Calculated properties

Q: What does GGA-PBEsol give for cubic ZrAuGa (F-43m) (remark: doubtful)?
A: The mean high-frequency relative permittivity is 22.68 and the long-wavelength refractive index n_∞ averaged over polarisation directions is 4.763.

Task: estimate the r²SCAN result for monoclinic Na₂HgSnSSe₃ (Cm) (remark: doubtful).
Answer: mean high-frequency relative permittivity 5.322 and long-wavelength refractive index n_∞ averaged over polarisation directions 2.307

Task: estimate the GGA-PBEsol result for tetragonal BeZnSi₂P₄ (I-4) (remark: doubtful).
Answer: mean high-frequency relative permittivity 10.35 and long-wavelength refractive index n_∞ averaged over polarisation directions 3.216

Task: estimate the GGA-PBEsol result for monoclinic Au₂Al₂Se₃Te (C2) (remark: doubtful).
Answer: mean high-frequency relative permittivity 10.00 and long-wavelength refractive index n_∞ averaged over polarisation directions 3.162

Measurements on unstrained MgTiO3 (geikielite (hexagonal), R-3) find a refractive index of 2.19 (mean index).
Task: estimate the N12 result for geikielite (magnesium titanate) (R-3) (-3.6% axial strain in the [1-100] direction).
Answer: mean high-frequency relative permittivity 4.670 and long-wavelength refractive index n_∞ averaged over polarisation directions 2.161

Task: estimate the GGA-PBEsol result for rhombohedral La₃Se₂SF₃ (R32) (remark: doubtful).
Answer: mean high-frequency relative permittivity 6.396 and long-wavelength refractive index n_∞ averaged over polarisation directions 2.529

Q: What does PBEsol+U give for orthorhombic TaBiV₂O₁₀ (Amm2) (in the TaNbV₂O₁₀ lattice) (remark: doubtful)?
A: The mean high-frequency relative permittivity is 6.160 and the long-wavelength refractive index n_∞ averaged over polarisation directions is 2.482.

Task: estimate the r²SCAN result for orthorhombic KAuSeS (Pmc2₁).
Answer: mean high-frequency relative permittivity 6.561 and long-wavelength refractive index n_∞ averaged over polarisation directions 2.561

Q: What does r²SCAN give for RbScF2BrCl (I4/mmm)?
A: The mean high-frequency relative permittivity is 2.680, the long-wavelength refractive index n_∞ averaged over polarisation directions is 1.637 and the signed birefringence (n_ε − n_ω) is 0.154.

Q: What does GGA-PBEsol give for orthorhombic FrAuS (Cmcm)?
A: The mean high-frequency relative permittivity is 4.666 and the long-wavelength refractive index n_∞ averaged over polarisation directions is 2.160.

Task: estimate the r²SCAN result for CsRbLi2Zn2O4 (C222).
Answer: mean high-frequency relative permittivity 3.417 and long-wavelength refractive index n_∞ averaged over polarisation directions 1.849

Task: estimate the GGA-PBEsol result for monoclinic RbNaZnO₂ (C2/m).
Answer: mean high-frequency relative permittivity 3.730 and long-wavelength refractive index n_∞ averaged over polarisation directions 1.931